DFT results

Q: What does rev-vdW-DF2 give for supported Fe_4 cluster on bare β-phase Si₃N₄(0001) (most stable cluster geometry obtained, surface reaction not included) (remark: the same calculation in r2SCAN+rVV10 missed its lab check; an atom lies within the surface; includes a change of depth between the clusters; the surface is metastable, as it has a lower form)?
A: The reaction energy for cluster(N) → cluster(N−1) + isolated adatom, all adsorbed is -0.12 eV.